Calculated properties

Mg on Hg's site in MgHgTe2 [I-42d] (in the growth that favours it most) was studied in r2SCAN+rVV10 with HSE06 band edges, where its defect formation energy E^f for a mid-gap Fermi level equals -0.03 eV.